Calculated properties

DFT-r2SCAN gives the (C_S + Nb_Mo) complex in 2H-MoS2 a pairing energy ((C_S-Nb_Mo)^1- formed from C_S^0 + Nb_Mo^1-, positive means attraction) of -0.19 eV and a pairing energy ((C_S-Nb_Mo)^2- formed from C_S^1- + Nb_Mo^1-, positive means attraction) of -0.69 eV.